Crystal & Case & Method & Combined contribution of all boron atoms to the net spin magnetisation [electrons] & Combined contribution of all carbon atoms to the net spin magnetisation [electrons] & Combined contribution of all nitrogen atoms to the net spin magnetisation [electrons] & Combined contribution of all sulfur atoms to the net spin magnetisation [electrons] \\
\hline
c-BN & $\mathrm{C_{B}}$-$\mathrm{S_{N}}$, charge state +1, total spin 1/2, approximate point group C3v & HSE06 hybrid DFT & 0.19 & 0.49 & 0.12 & 0.19 \\